Simulation summary

According to HSE06 on r²SCAN+rVV10 geometries, AlInTe3 quintuple layer of α-In2Se3 type (Te-In-Te-Al-Te from the top) (relaxed from a polar start, tetrahedral metal below and octahedral metal above) (remark: not checked against measurements; another form is lower than the polar one) has a theoretical E_g of 1.20 eV.
According to r²SCAN+rVV10, planar-constrained hexagonal h-ZnO with 8.33% of the cations replaced by Na and 8.33% by Al (zero stress, one Zn40Na4Al4O48 special quasirandom structure (SQS)) (remark: the same calculation in HSE06 missed its lab check) has a theoretical E_g (counting any defect levels) of 1.40 eV.
At the r²SCAN+rVV10 level, 6-layer MoS2 in AbA CaC BcB CaC AbA BcB stacking (stacking written from the bottom layer up, anion sites capitalized) (remark: not checked against measurements) shows a theoretical E_g of 1.04 eV.
According to DFT (LDA), a bilayer of boron phosphide on WSSe (Se-W-S from the bottom) in AbA Cb stacking (sites labeled bottom to top, uppercase for anions and lowercase for cations, strained to the same lattice parameter) (remark: not checked against measurements) has a theoretical E_g of 0.81 eV.
According to DFT-r2SCAN, La/H co-substituted tetragonal HfO2 of space group P42/nmc, with La on 6.25% of cation sites and H on 3.12% of anion sites (zero stress, one Hf30La2O62H2 special quasirandom structure (SQS)) (remark: not checked against measurements; the tetragonal cell is distorted, and is tetragonal only on average) has a theoretical E_g (counting any defect levels) of 4.62 eV.
According to DD-PBE0 on r²SCAN+rVV10 geometries, perovskite BaTiO3 with 1 Pb for Ba in 8 formula units (stress-free, space group R3m) (remark: not checked against measurements) has a theoretical E_g of 3.84 eV.
At the r²SCAN+rVV10 level, the antipolar Pbca phase of ZrO2 with Tm substituted on 18.8% of the cation sites and 4.69% of the O sites vacant for charge compensation (zero stress, one Zr26Tm6O61 special quasirandom structure (SQS)) (remark: not checked against measurements; a more distorted form of the stress-free antipolar phase is lower; 4f levels left out) shows a theoretical E_g (counting any defect levels) of 4.10 eV.
At the HSE06 on r²SCAN+rVV10 geometries level, the polar Pca2₁ phase of ZrO2 with 6.25 cat.% Al and compensating vacancies on 1.56% of O sites, the Al filling adjacent cation planes perpendicular to b in turn (no external stress, supercell composition Zr30Al2O63) (remark: not checked against measurements) shows a theoretical E_g (counting any defect levels) of 5.26 eV.